DFT results

| Formula | System | Theory | Remark | Si-H separation at the saddle point for the dissociating bond [Å] | Imaginary frequency of the transition state (magnitude, rigid slab) [cm-1] | net charge on the adsorbate at the saddle point (Bader partitioning) [e] | ΔZPE‡ (forward) [eV] |
|---|---|---|---|---|---|---|---|
| the reaction cyclo[CH(SiH3)CHCHCHCH]* → cyclo[CH(SiH2)CHCHCHCH]* + H* on Ni/Si-terminated NiSi(010) (axes b < a < c) | - | rev-vdW-DF2 | - | 2.17 | 449 | -1.22 | -0.05 |
| reaction SiH2Cl2* → SiHCl2* + H* on Ru/Si-terminated CsCl-type RuSi(110) with 2.1 trimethylenemethane (tmm) per nm² preadsorbed | 0.97 nm² cell, tmm: trimethylenemethane | rev-vdW-DF2 | the surface itself rearranges; the layer rearranges into a higher form than its reference, and a lower one may exist | 2.84 | 148 | -0.42 | -0.06 |